r²SCAN-D4//ωB97X-D3(BJ) run on the gas-phase dissociative ionization e⁻ + Al(OH)(Me-amd)2 → Al(OH)(Me-amd)⁺ + Me-amd + 2 e⁻, Me-amd: N,N'-dimethylacetamidinato (remark: not checked against measurements) finished: thermochemical threshold energy at 0 K = 9.76 eV
r²SCAN molecular dynamics run on bare Si(100)-p(2×2) surface with asymmetric dimers, one impact of a neutral 25 eV Ar atom, θ = 75°, impact parameters 1.56 Å to the topmost Si and 1.55 Å to Si at 0.7 Å below the top, T = 0 K, depth z positive into the slab from the highest host atom, z < 0 above it (remark: one trajectory, not a mean) finished: gain in potential energy (at 36.7 fs) = 0.39 eV, gain in potential energy (at 42.7 fs) = 1.41 eV, gain in potential energy (at 52.7 fs) = 2.98 eV, gain in potential energy (at 74.8 fs) = 0.88 eV, gain in potential energy (at 108.2 fs) = 3.40 eV, gain in potential energy (at 141.3 fs) = 2.38 eV
rev-vdW-DF2 run on CHOH adsorbate on the Mo(321) slab with a pre-existing adlayer of 2.4 Cp rings/nm², 1.67 nm² surface supercell (remark: this method missed its lab check on clean surfaces; the layer has a lower arrangement that the search missed) finished: formation energy (against CH4(g), H2O(g) and H2(g)) = 0.93 eV
r²SCAN+rVV10 run on AlN(0001) surface with 75% of the surface Al sites terminated by OH and 25% by H2O, band of the torsion of OH2 bonded to Al (mixed with the Al-O stretch of OH bonded to Al; one mode per cell), 1.0 nm² supercell (remark: not checked against measurements; the slab has an unscreened polarization field; noisy force constants) finished: infrared intensity (per cell, field normal to the surface) = 4.5 km/mol
transition-state theory with Eckart tunneling on ωB97M-V//ωB97X-D3(BJ) run on the gas-phase oxidative addition MoHCp(CO)2 + SiH2Cl2 → MoH(SiH2Cl)CpCl(CO)2 (remark: this method missed its lab check on rates; overstated, as the saddle lies below the reactants; may be far slower at low pressure) finished: log10 of the rate constant in cm³ molecule⁻¹ s⁻¹ (100 °C, high-pressure limit) = -9.7, log10 of the rate constant in cm³ molecule⁻¹ s⁻¹ (200 °C, high-pressure limit) = -10.7, log10 of the rate constant in cm³ molecule⁻¹ s⁻¹ (300 °C, high-pressure limit) = -11.6, log10 of the rate constant in cm³ molecule⁻¹ s⁻¹ (400 °C, high-pressure limit) = -12.2
PBEsol run on amorphous SiO2 with 4.1 OH per nm², band of the umbrella of CH3 bonded to O (one mode per cell) at the reacting site after the step O-H* + SiMe3(OMe) → O-SiMe2(OMe)* + CH4, 1.5 nm² cell (remark: not checked against measurements; one small patch, and a learned potential made the glass; the product may have lower forms) finished: infrared intensity (per cell, field normal to the surface) = 0.2 km/mol
r2SCAN run on Cu (Fm-3m), ordered alloy with Hf substituting for 1 of 16 Cu atoms, Cu15Hf (neutral, Im-3m), loaded in tension along [110] with the transverse and shear stresses relaxed finished: volume change (at 1% tensile strain) = 0.3 %, volume change (at 2.5% tensile strain) = 0.6 %, volume change (at 3.8% tensile strain) = 0.8 %, volume change (at 4.4% tensile strain) = 0.9 %, volume change (at 5% tensile strain) = 1.0 %, volume change (at 5.5% tensile strain) = 1.1 %
r2SCAN run on Ag3Sn (Pmmn), D0a, axes ordered b < c < a, shear system (010)[100] with the remaining five stress components relaxed finished: distance between the Ag-Sn neighbours that the load stretches most (at 0% shear strain) = 2.970 Å, distance between the Ag-Sn neighbours that the load stretches most (at 1.4% shear strain) = 2.988 Å, distance between the Ag-Sn neighbours that the load stretches most (at 3.5% shear strain) = 3.018 Å, distance between the Ag-Sn neighbours that the load stretches most (at 7% shear strain) = 3.077 Å, distance between the Ag-Sn neighbours that the load stretches most (at 8.8% shear strain) = 3.110 Å, distance between the Ag-Sn neighbours that the load stretches most (at 9.6% shear strain) = 3.128 Å